| compound | method | remark | σ_sites of the minimum single-hop barrier for H moving from a metal to a hydroxyl, q = +1 [eV] | standard deviation over sites of the lowest single-hop migration barrier for H moving between metal atoms, charge state +1 [eV] |
|---|---|---|---|---|
| an O vacancy holding one H in amorphous InGaZnO4 (cooled at 270 K/ps) | HSE06 | a learned potential made the glass; not checked against measurements; in r2SCAN it would probably ionise first at some sites | 0.27 | 0.57 |